Computed values

Crystal, Space group, Functional, Volume per atom [A^3/atom]
Mn-Ni-Ga-Al compound Mn3Ni9Ga3Al, No. 221, DFT-r2SCAN, 11.8